monoclinic Ga1 Na1 P2 Sr1 in No. 12
functional: HSE06
calculated least direct gap: 1.20 eV
calculated band gap with spin-orbit coupling: 1.20 eV

tetragonal Br2 Cl2 Fr2 Pb1 in No. 139
functional: HSE06
calculated least direct gap: 3.25 eV
calculated band gap with spin-orbit coupling: 2.33 eV
calculated least direct gap with spin-orbit coupling: 2.33 eV

tetragonal F8 Fr3 Mo1 in No. 121
functional: HSE06
calculated least direct gap: 3.82 eV

monoclinic Er1 N3 O9 in No. 14
functional: HSE06
remark: 4f levels left out
calculated least direct gap: 5.35 eV

trigonal Nd1 O2 Se1 Sm1 in No. 156
functional: HSE06
remark: 4f levels left out
calculated least direct gap: 3.57 eV

orthorhombic O6 Pu1 U2 in No. 71
functional: HSE06
calculated least direct gap: 1.01 eV

Rb2SrAg2H6 in R-3m
functional: HSE06
calculated least direct gap: 3.21 eV
calculated band gap with spin-orbit coupling: 2.79 eV

tetragonal O8 Pm1 Pr1 V2 in No. 119
functional: HSE06
remark: 4f levels left out
calculated least direct gap: 4.52 eV

rhombohedral Ba1 Br1 N1 Sr1 in No. 160
functional: r2SCAN+rVV10
calculated least direct gap: 2.08 eV

rhombohedral Al1 Co5 O8 in No. 166
functional: r2SCAN+U
calculated least direct gap: 2.44 eV

trigonal As2 Be2 K1 Li1 in No. 164
functional: HSE06
calculated least direct gap: 2.25 eV
calculated band gap with spin-orbit coupling: 1.86 eV

Rb2LiAlF6 in R-3m
functional: HSE06
calculated least direct gap: 9.80 eV
calculated band gap with spin-orbit coupling: 9.80 eV

rhombohedral Ir1 K2 O7 Sm2 in No. 167
functional: HSE06
remark: 4f levels left out
calculated least direct gap: 2.01 eV

monoclinic Si1 Te2 in No. 14
functional: HSE06
calculated least direct gap: 1.40 eV
calculated band gap with spin-orbit coupling: 1.24 eV
calculated least direct gap with spin-orbit coupling: 1.24 eV

tetragonal Ag1 Bi1 S2 in No. 141
functional: r2SCAN
calculated least direct gap: 0.42 eV
calculated band gap with spin-orbit coupling: 0.00 eV
experiment: Ag1 Bi1 S2 (phase not stated): band gap 0.9 eV (reflectivity)

tetragonal Ag1 Hg2 In1 Te4 in No. 121
functional: HSE06
calculated least direct gap: 0.48 eV
calculated band gap with spin-orbit coupling: 0.20 eV
calculated least direct gap with spin-orbit coupling: 0.20 eV